Within r2SCAN+U+rVV10, monoclinic CoSbF$_{6}$ in P2$_{1}$, monoclinic (remark: the magnetic order is undecided) is found to have a total magnetic moment per atom of 0.00 Bohr magnetons per atom.